reaction Ir(Me-amd)(CO)2(g) + 1/2 H2O2(g) → Ir(s) + CH3NC(CH3)NCH2(g) + 2 CO(g) + H2O(g), Me-amd: N,N'-dimethylacetamidinate
functional: optB88-vdW//rev-vdW-DF2
remark: this method missed its lab check, putting depositions too far uphill
E_elec(products) − E_elec(reactants): 0.85 eV
Gibbs free energy of reaction at 200 °C and 1 bar partial pressure of each gas: -1.03 eV
Gibbs free energy of reaction at 300 °C and 1 bar partial pressure of each gas: -1.38 eV
Gibbs free energy of reaction at 400 °C and 1 bar partial pressure of each gas: -1.72 eV

the reaction AlH3(N(CH3)3)(g) + MoO2Br2(g) → Mo(s) + 1/2 AlBr3(g) + 1/2 AlBr(g) + HCN(g) + 2 CO(g) + 11/2 H2(g)
functional: RPBE//rev-vdW-DF2
remark: this method missed its lab check, putting depositions too far uphill
E_elec(products) − E_elec(reactants): 4.84 eV
Gibbs free energy of reaction at 200 °C and 1 bar partial pressure of each gas: -1.01 eV
Gibbs free energy of reaction at 300 °C and 1 bar partial pressure of each gas: -2.01 eV
Gibbs free energy of reaction at 400 °C and 1 bar partial pressure of each gas: -3.02 eV

the reaction Rh(C2H4)2Cp(g) + 5/2 CH3OH(g) → Rh(s) + 2 C2H4(g) + 5/2 HCHO(g) + 5/2 C2H2(g) + 5/2 H2(g)
functional: optB88-vdW//rev-vdW-DF2
remark: this method missed its lab check, putting depositions too far uphill
E_elec(products) − E_elec(reactants): 8.13 eV
Gibbs free energy of reaction at 200 °C and 1 bar partial pressure of each gas: 2.94 eV
Gibbs free energy of reaction at 300 °C and 1 bar partial pressure of each gas: 2.06 eV
Gibbs free energy of reaction at 400 °C and 1 bar partial pressure of each gas: 1.18 eV

reaction RuCl2(CO)3(g) + 1/3 Al(CH3)3(g) → Ru(s) + 1/3 AlCl3(g) + CH3Cl(g) + 3 CO(g)
functional: RPBE//rev-vdW-DF2
remark: this method missed its lab check, putting depositions too far uphill
E_elec(products) − E_elec(reactants): 1.33 eV
Gibbs free energy of reaction at 200 °C and 1 bar partial pressure of each gas: -0.69 eV
Gibbs free energy of reaction at 300 °C and 1 bar partial pressure of each gas: -1.08 eV
Gibbs free energy of reaction at 400 °C and 1 bar partial pressure of each gas: -1.46 eV